Crystal; System; Method; Remark; Result
[Ru(C3H6NO3)(H2O)4]²⁺ complex in water; "octahedral, doublet, ligand bound by 1 amine N and 1 carboxyl O, protonated at alcohol O; ligand, in any protonation state: L-serinate"; ωB97M-V/SMD//B3LYP-D4 with no outer waters; -; "intrinsic atomic orbital charge on Ru 1.35 e; intrinsic atomic orbital charge on the L-serinate ligand -0.16 e; mean intrinsic atomic orbital charge per water ligand 0.20 e; intrinsic atomic orbital charge on the most positive H 0.453 e; spin population on Ru 0.92"
bare Mo(110); "reaction MoO2Cl2 → MoO2Cl* + Cl* at a full inhibitor layer of benzaldehyde (bound by benzaldehyde → C7H5O* + ½ H2; 2.0 per nm²), less one molecule per cell,, 1.54 nm² cell, gas at 10 Pa"; transition-state theory on r²SCAN+rVV10; "not checked against measurements; an upper limit; with estimated vibrations"; "log10 of the net rate per site in s⁻¹, ignoring competing reactions (250 °C) 4.2; log10 of the net rate per site in s⁻¹, ignoring competing reactions (400 °C) 4.2; log10 of the net rate per site in s⁻¹, ignoring competing reactions (550 °C) 4.1"
Si28B6P4O75 model of BPSG with three B and two P for every 14 Si; one HCl molecule; r²SCAN+rVV10; "not checked against measurements; the glass is a bond-switching model; for the intact gas, which may also react with the glass"; "solution energy at the lowest site (from the free gas, negative if bound, median over 5 cells) -0.54 eV; solution energy at the lowest site with zero-point energy (from the free gas, negative if bound, median over 5 cells) -0.48 eV"
bare Rh(111); C atom (bonded to F, and to 3 Rh of the surface) of intact adsorbed CF, coverage 1.01 per nm²; r²SCAN ΔSCF on r²SCAN+rVV10 geometries; its lab check passed, but had no case like this; core-level C 1s binding energy (from the Fermi level, calibrated to one measured line) 285.40 eV
substitutional N at the O site in a-InGaZnO with In:Ga:Zn = 3:1:2; at an O site originally bonded to Zn at 1.93 Å, In at 2.17 Å, Zn at 2.22 Å, In at 2.26 Å; HSE06 hybrid DFT; "a learned potential made the glass; not checked against measurements, and a related check on crystals missed; a single hole may be bound too weakly; one site in one model"; "transition level below conduction band (+1/0) 0.48 eV; transition level below conduction band (0/-1) 0.39 eV; transition level above valence band (+1/0) 1.53 eV; transition level above valence band (0/-1) 1.62 eV"
Ta2O5 (amorphous); reaction Ta-O + H2O → Ta-OH + H-O of one molecule with one Ta-O bond, at one 1.81 Å bond picked as typical, with the attacked Ta bonded to 5 O, and the leaving O to 2 Ta at an angle of 141° to the bond; PBE0-D3(BJ) on r²SCAN+rVV10 geometries; a learned potential made the glass; "calculated gap of the cell at Γ (before the molecule comes) 5.52 eV; calculated gap of the cell at Γ (with the molecule beside it, before it reacts) 5.49 eV"
amorphous In-Ga mixed oxide with a molar In-to-Ga ratio of 2:1; "O atom (bonded to 2 In and 1 Ga; 2.52 Å from the defect) at interstitial H (charge -1; as H on metal; nearest metals Ga at 1.8 Å, In at 1.8 Å, In at 2.9 Å, Ga at 3.0 Å and Ga at 3.3 Å)"; HSE06 on r²SCAN geometries; "such values missed their lab check; a learned potential made the glass; usually not the lowest form at this charge"; quadrupole coupling C_Q of ¹⁷O 5.13 MHz
monoclinic HfO2(-111), hydroxylated (2.3 nm⁻² terminal OH, 2.3 nm⁻² bridging OH, 2.3 nm⁻² H2O); etch step *Hf + *OH + HF(g) + NH3(g) → *Hf-F + H2O(g) + NH3(g) (HF turning OH into H2O, with NH3 as the proton's relay), 1.31 nm² cell; HSE06-D3(BJ)//r²SCAN+rVV10; "not checked against measurements; a higher saddle may lie on the way; the product is barely a minimum; the saddle covers only a later part of the step; the saddle covers only part of the step"; reverse barrier (from the adsorbed products) 0.03 eV